Simulation summary

compound, symmetry, system, method, frequency below which phonons contribute 50% of κL in 100 nm grains [cm-1], frequency below which phonons contribute 90% of κL in 100 nm grains [cm-1]
cubic Bi5 O12 Y3, I-43m, 300 K, r2SCAN meta-GGA, 33, 221
orthorhombic As3 Ga5 S3, Pmm2, 600 K, r2SCAN meta-GGA, 63, 118